Hf2TaVS4Se4 (C2/m, no. 12) | optB86b-vdW (remark: doubtful: it includes the strain energy of another functional's geometry) | energy of mixing from HfTaS2Se2 and HfVS2Se2 in the P2/m structure -7.450 meV/atom